Calculated properties

formula & space group & method & calculated minimum direct band gap [eV] \\
\hline
Cu5O2(AsO4)2 & P-1 & r2SCAN+U & 1.96 \\